DFT results

| Crystal | Space group | Theory | Computed electronic band gap [eV] |
|---|---|---|---|
| Cs3Cu3P2 | R-3m, No. 166 | HSE | 1.86 |
| CoRh2Zn | P4/mmm, No. 123 | r²SCAN | 0.00 |